First-principles data

Compound & Space group & Theory & Calculated E$_{g}$^dir [eV] & 50th-percentile optical transition energy [eV] \\
\hline
RhSnTe & P2$_{1}$/c, no. 14 & sX-LDA & 0.339 & 2.069 \\